r2SCAN meta-GGA predicts that orthorhombic SnCdLi$_{2}$S$_{4}$ (space group Pmn2$_{1}$, #31) has a net spin moment of 0.0 μ_B/atom.
r2SCAN meta-GGA predicts that the (110) surface of YTaN2 (space group Pnma) has an E$_{vac}$ − E$_{F}$ of 3.1 eV.
r2SCAN+rVV10 gives CsCd (space group P-1) a plasma energy along the a direction of 1.57 eV, a plasma energy along the b direction of 2.20 eV, a plasma frequency ω$_{p}$ along c of 1.35 eV and a largest plasma energy ħω_p along any direction of 2.22 eV.
r2SCAN meta-GGA predicts that hexagonal BiCuCa (space group P6$_{3}$/mmc, #194) has a luminous transmittance in daylight (200 nm film) of 0.00 %, a LSPR quality factor −ε′/ε″ (λ = 555 nm) of 0.00, an optical reflectivity at a wavelength of 555 nm of 58 % and a difference in %R between polarizations (λ = 555 nm) of 1 points.
Boltzmann equation in the hybrid HSE06 gives orthorhombic Pm$_{2}$Se$_{3}$ (space group Pnma, #62) a coherence fraction κ$_{C}$/κ$_{L}$ at 300 K (HSE06, BTE) of 9.38 %, a lattice thermal conductivity anisotropy κ$_{max}$/κ$_{min}$ at 300 K (HSE06) of 1.61, a smallest principal value of the lattice thermal conductivity tensor at 300 K (HSE06) of 1.78 W m-1 K-1, a mean relative phonon linewidth at 300 K (HSE06) of 1.3 % and an average κ$_{L}$ at 300 K (HSE06, BTE) of 2.15 W m-1 K-1.
r2SCAN meta-GGA gives orthorhombic Ga$_{3}$Rh$_{2}$Ba (space group Cmcm, #63) a volume per atom of 19 Å3/atom.
HSE06 hybrid DFT gives cubic Sc2O3 (space group Ia-3) a net spin moment of 0.0 μ_B/atom.
r2SCAN meta-GGA gives a (0 0 1) slab of tetragonal AlZn$_{2}$LiSe$_{4}$ (space group I$\bar{4}$2m, #121) a specific surface energy of 0.6 J/m^2.
r2SCAN+rVV10 predicts that a (1 0 0) slab of defect chalcopyrite Ga$_{2}$CdSe$_{4}$ (space group I$\bar{4}$, #82) has a specific surface energy of 0.6 J/m^2.
Boltzmann equation in the hybrid HSE06 predicts that orthorhombic CaZnAsO$_{5}$H (space group P2$_{1}$2$_{1}$2$_{1}$, #19) has a coherence fraction κ$_{C}$/κ$_{L}$ at 300 K (HSE06, BTE) of 36.20 %, a κ$_{L}$ anisotropy (max/min) at 300 K from the HSE06 phonon BTE of 1.22, a lattice thermal conductivity along the least conductive direction at 300 K (BTE, HSE06) of 1.22 W m-1 K-1, an average fractional linewidth Γ/ω at T = 300 K from the HSE06 phonon BTE of 4.90 % and a Tr(κ$_{ph}$)/3 at 300 K at the HSE06 level of 1.39 W m-1 K-1.
r2SCAN meta-GGA predicts that a (10$\bar{1}$0) slab of hexagonal Al$_{3}$MoHf$_{2}$ (space group P6$_{3}$/mmc, #194) has a specific surface energy of 1.8 J/m^2.
Boltzmann equation in PET-MAD, on a structure that the potential relaxed and DFT didn't gives tetragonal YLiCl$_{4}$ (space group I4$_{1}$/a, #88) (temperature: 300) a coherence fraction κ$_{C}$/κ$_{L}$ at 300 K (MLIP, BTE) of 21.00 %, a relative contribution of four-phonon processes to the scattering of heat-carrying modes at 300 K, from the Boltzmann transport equation with a machine-learned potential of 8.0 %, a phonon mean free path at 50% cumulative lattice thermal conductivity at 300 K (BTE, machine-learning potential) of 11.8 nm, a MLIP lattice thermal conductivity in the a direction at 300 K from the phonon BTE of 1.46 W m-1 K-1, a BTE-calculated LTC along the b axis at 300 K using a machine-learning force field (MLFF) of 1.46 W m-1 K-1 and a c-axis lattice thermal conductivity at 300 K from the Boltzmann transport equation with a machine-learned potential of 1.45 W m-1 K-1.
AMSET (on r2SCAN's bands) gives tetragonal Cd$_{2}$NaBO$_{4}$ (space group I$\bar{4}$2m, #121) a μ$_{e}$ in the photodiode of 54.3 cm² V⁻¹ s⁻¹ and a hole mobility in the photodiode of 3.6 cm² V⁻¹ s⁻¹.
r2SCAN meta-GGA predicts that Sr3MgSi8 (space group R32) has a mass per unit volume of 3.17 g cm⁻³, an E$_{hull}$ (compound itself excluded from the hull) of 88 meV per atom, a cohesive energy (E$_{coh}$) of 3.96 eV per atom and a total density of states (TDOS) at E$_{F}$ of 0.09 per eV per atom.
r2SCAN+rVV10 predicts that Ba2Mn2As2O (space group P63/mmc) has a ΔE$_{f}$ of -1.5 eV per atom.
r2SCAN meta-GGA gives LiMgPdSn-type AlCoFeTi a calculated band gap E$_{g}$ of 0.4 eV.